Computed values

[r2SCAN+SOC] FeNi₂Se₄ (No. 12) (remark: doubtful): magnetization M = 0.2 μB per atom